DFT results

With PBEsol, we obtain for Er-doped wurtzite GaN with Er on 8.33% of cation sites (0 GPa, Ga44Er4N48 quasirandom supercell, single configuration) (remark: not checked against measurements) a √(C_33^D/ρ) of 7.12 km s⁻¹.
Calculations on calcium- and hafnium-codoped wurtzite Al0.75Sc0.25N, with 2.08% and 2.08% of cation sites occupied, respectively (0 GPa, Al34Sc12HfCaN48 quasirandom supercell, single configuration) with r2SCAN yield a √(C_33^D/ρ) of 8.99 km s⁻¹.
Calculations on magnesium- and tantalum-codoped wurtzite AlN, with 25% and 12.5% of cation sites occupied, respectively (film orientation (0001), +2% biaxial strain, Al30Mg12Ta6N48 simulation cell, one quasi-random structure) with r2SCAN+rVV10 (remark: not checked against measurements) yield a √(C_33^D/ρ) of 7.52 km s⁻¹.
Calculations on wurtzite GaN with In on 8.33% of the cation sites ((0001) film at +3% biaxial strain, one quasi-random Ga44In4N48 cell) with LDA (remark: not checked against measurements) yield a √(C_33^D/ρ) of 7.47 km s⁻¹.